With DFT (LDA), we obtain for perovskite YScO3 (stress-free, space group Pnma, pseudocubic axes a ≤ b ≤ c) (remark: the same calculation in r2SCAN+rVV10 missed its lab check) a soft-mode frequency along a of 191 cm-1, a soft-mode frequency along b of 191 cm-1, a soft-mode frequency along c of 126 cm-1, a soft-mode share of the ionic permittivity along a of 0.27, a soft-mode share of the ionic permittivity along b of 0.27 and a soft-mode share of the ionic permittivity along c of 0.66. Calculations on an anatase TiO2 supercell of 16 formula units with 2 Ti replaced by Gd and 1 O vacancy (lowest in energy of the arrangements tried, cell shape and volume relaxed, space group P1, parent anatase cell axes with a ≤ b) with DFT-PBEsol (remark: the same calculation in r2SCAN+rVV10 missed its lab check; the anatase cell is probably only metastable; the cell is polar, so this may be a frozen ferroelectric's response) yield a soft-mode frequency along a of 252 cm-1, a soft-mode frequency along b of 238 cm-1, a soft-mode frequency along c of 340 cm-1, a soft-mode share of the ionic permittivity along a of 0.12, a soft-mode share of the ionic permittivity along b of 0.13 and a soft-mode share of the ionic permittivity along c of 0.17. With DFT (LDA), we obtain for a (110)-oriented rock-salt MgO/BeO superlattice (2 cation planes alternating with 1, at zero stress, P21/m space group, pseudo-cubic axes ordered a ≤ b) (remark: the same calculation in r2SCAN+rVV10 missed its lab check) a soft-mode frequency along a of 411 cm-1, a soft-mode frequency along b of 411 cm-1, a soft-mode frequency along c of 300 cm-1, a soft-mode share of the ionic permittivity along a of 0.28, a soft-mode share of the ionic permittivity along b of 0.28 and a soft-mode share of the ionic permittivity along c of 0.14. With DFT-PBEsol, we obtain for TiO2 (anatase, 16 f.u. cell, 1 Sn in place of Ti) (sp. gr. P-4m2, zero applied stress, in the ideal anatase basis with b ≥ a) (remark: the same calculation in r2SCAN+rVV10 missed its lab check) a soft-mode frequency along a of 231 cm-1, a soft-mode frequency along b of 231 cm-1, a soft-mode frequency along c of 314 cm-1, a soft-mode share of the ionic permittivity along a of 0.59, a soft-mode share of the ionic permittivity along b of 0.59 and a soft-mode share of the ionic permittivity along c of 0.68. Calculations on perovskite SrTiO3 containing 1 Sr vacancy and 2 interstitial H per 8 formula units (cell relaxed to zero stress, most favorable configuration found, in space group Pm, pseudocubic coordinate system with a ≤ b ≤ c) with DFT-PBEsol (remark: the same calculation in r2SCAN+rVV10 missed its lab check; the cell is polar, so this may be a frozen ferroelectric's response; omits the quantum motion that keeps real SrTiO3 non-polar) yield a soft-mode frequency along a of 60 cm-1, a soft-mode frequency along b of 59 cm-1, a soft-mode frequency along c of 93 cm-1, a soft-mode share of the ionic permittivity along a of 0.16, a soft-mode share of the ionic permittivity along b of 0.32 and a soft-mode share of the ionic permittivity along c of 0.14. Calculations on rutile TiO2 codoped with 2 Zn_Ti and 4 Ta_Ti per 12 f.u. (lowest arrangement found, stress-free, space group Cmm2, the ideal rutile cell's axes a ≤ b) with r²SCAN+rVV10 (remark: this method missed its lab check; undoped rutile TiO2 comes out much too soft) yield a soft-mode frequency along a of 165 cm-1, a soft-mode frequency along b of 165 cm-1, a soft-mode frequency along c of 129 cm-1, a soft-mode share of the ionic permittivity along a of 0.50, a soft-mode share of the ionic permittivity along b of 0.50 and a soft-mode share of the ionic permittivity along c of 0.16. Calculations on TiO2 (rutile) ((100) film strained 50% of the way to the lattice of RuO2, space group Pnn2, the ideal rutile cell's axes) with r²SCAN+rVV10 (remark: this method missed its lab check; functionals disagree on how polar it is; the cell is polar, so this may be a frozen ferroelectric's response; r2SCAN+rVV10 missed a lab check of how strain shifts anatase's soft mode; undoped rutile TiO2 comes out much too soft) yield a soft-mode frequency along a of 110 cm-1, a soft-mode frequency along b of 115 cm-1, a soft-mode frequency along c of 106 cm-1, a soft-mode share of the ionic permittivity along a of 0.99, a soft-mode share of the ionic permittivity along b of 0.98 and a soft-mode share of the ionic permittivity along c of 1. Calculations on TiO2 (rutile) (coherent (001) epilayer on IrO2, P42/mnm symmetry, axes referred to the ideal rutile cell, a ≤ b) with DFT (LDA) (remark: the same calculation in r2SCAN+rVV10 missed its lab check; r2SCAN+rVV10 missed a lab check of how strain shifts anatase's soft mode; undoped rutile TiO2 comes out much too soft) yield a soft-mode frequency along a of 151 cm-1, a soft-mode frequency along b of 151 cm-1, a soft-mode frequency along c of 158 cm-1, a soft-mode share of the ionic permittivity along a of 0.94, a soft-mode share of the ionic permittivity along b of 0.94 and a soft-mode share of the ionic permittivity along c of 1. Calculations on B1 MgO with 1 substitutional Be on the Mg sublattice per 16-formula-unit supercell ((001)-oriented film under -1% biaxial strain, monoclinic Cm phase, pseudocubic axes with a ≤ b) with r²SCAN+rVV10 (remark: this method missed its lab check; r2SCAN+rVV10 missed a lab check of how strain shifts anatase's soft mode) yield a soft-mode frequency along a of 468 cm-1, a soft-mode frequency along b of 468 cm-1, a soft-mode frequency along c of 365 cm-1, a soft-mode share of the ionic permittivity along a of 0.12, a soft-mode share of the ionic permittivity along b of 0.12 and a soft-mode share of the ionic permittivity along c of 0.25. Calculations on anatase TiO2 with 2 Sc for Ti and 2 interstitial Li in 8 formula units (lowest arrangement found, stress-free, space group P-1, the ideal anatase cell's axes a ≤ b) with r²SCAN+rVV10 (remark: this method missed its lab check; functionals give different space groups) yield a soft-mode frequency along a of 82 cm-1, a soft-mode frequency along b of 96 cm-1, a soft-mode frequency along c of 351 cm-1, a soft-mode share of the ionic permittivity along a of 0.14, a soft-mode share of the ionic permittivity along b of 0.80 and a soft-mode share of the ionic permittivity along c of 0.22. Calculations on rutile TiO2 with 1 Ti replaced by Si in a supercell of 8 formula units (P-1 film in (101) orientation, in-plane lattice locked to IrO2, ideal rutile coordinate system) with r²SCAN+rVV10 (remark: this method missed its lab check; r2SCAN+rVV10 missed a lab check of how strain shifts anatase's soft mode; undoped rutile TiO2 comes out much too soft) yield a soft-mode frequency along a of 167 cm-1, a soft-mode frequency along b of 180 cm-1, a soft-mode frequency along c of 122 cm-1, a soft-mode share of the ionic permittivity along a of 0.51, a soft-mode share of the ionic permittivity along b of 0.66 and a soft-mode share of the ionic permittivity along c of 0.41. With DFT (LDA), we obtain for the Ruddlesden-Popper phase Sr2TiO4 (film with +2% equibiaxial strain in the (001) plane, I4/mmm symmetry, Ruddlesden-Popper prototype cell axes, a ≤ b) (remark: the same calculation in r2SCAN+rVV10 missed its lab check; functionals disagree on whether it's polar; r2SCAN+rVV10 missed a lab check of how strain shifts anatase's soft mode) a soft-mode frequency along a of 42 cm-1, a soft-mode frequency along b of 42 cm-1, a soft-mode frequency along c of 224 cm-1, a soft-mode share of the ionic permittivity along a of 0.98, a soft-mode share of the ionic permittivity along b of 0.98 and a soft-mode share of the ionic permittivity along c of 0.31. With DFT-PBEsol, we obtain for rutile-phase TiO2 in which, per 12 formula units, Ta occupies 4 of the Ti sites and 1 Ti site is left empty (lowest-energy configuration found, relaxed to zero stress, space group P1, parent rutile axes with a ≤ b) (remark: the same calculation in r2SCAN+rVV10 missed its lab check; the rutile cell can't hold a distortion that may lower it; functionals disagree on whether it's polar; the cell is polar, so this may be a frozen ferroelectric's response; undoped rutile TiO2 comes out much too soft) a soft-mode frequency along a of 36 cm-1, a soft-mode frequency along b of 26 cm-1, a soft-mode frequency along c of 26 cm-1, a soft-mode share of the ionic permittivity along a of 0.33, a soft-mode share of the ionic permittivity along b of 0.12 and a soft-mode share of the ionic permittivity along c of 0.77. With DFT (LDA), we obtain for TiO2 (anatase, 8 f.u. cell, 4 Si in place of Ti) (single quasirandom supercell with P2221 symmetry at zero stress, a ≤ b along the ideal anatase axes) (remark: the same calculation in r2SCAN+rVV10 missed its lab check) a soft-mode frequency along a of 385 cm-1, a soft-mode frequency along b of 385 cm-1, a soft-mode frequency along c of 269 cm-1, a soft-mode share of the ionic permittivity along a of 0.13, a soft-mode share of the ionic permittivity along b of 0.13 and a soft-mode share of the ionic permittivity along c of 0.12. With DFT (LDA), we obtain for perovskite-type SrTiO3 in which hafnium replaces 7 of the titanium atoms in 8 formula units (1 SQS cell, unstressed, sp. gr. P-1, a_pc ≤ b_pc ≤ c_pc) (remark: the same calculation in r2SCAN+rVV10 missed its lab check; omits the quantum motion that keeps real SrTiO3 non-polar) a soft-mode frequency along a of 95 cm-1, a soft-mode frequency along b of 102 cm-1, a soft-mode frequency along c of 187 cm-1, a soft-mode share of the ionic permittivity along a of 0.12, a soft-mode share of the ionic permittivity along b of 0.10 and a soft-mode share of the ionic permittivity along c of 0.23. Calculations on rutile TiO2 with 2 Al for Ti and 1 O vacancy in 16 formula units (lowest arrangement found, (110) film at -2% biaxial strain, space group Fmm2, the ideal rutile cell's axes a ≤ b) with r²SCAN+rVV10 (remark: this method missed its lab check; the rutile cell can't hold a distortion that may lower it; for one orientation of the dopants; the cell is polar, so this may be a frozen ferroelectric's response; r2SCAN+rVV10 missed a lab check of how strain shifts anatase's soft mode; undoped rutile TiO2 comes out much too soft) yield a soft-mode frequency along a of 110 cm-1, a soft-mode frequency along b of 110 cm-1, a soft-mode frequency along c of 85 cm-1, a soft-mode share of the ionic permittivity along a of 0.17, a soft-mode share of the ionic permittivity along b of 0.17 and a soft-mode share of the ionic permittivity along c of 0.47.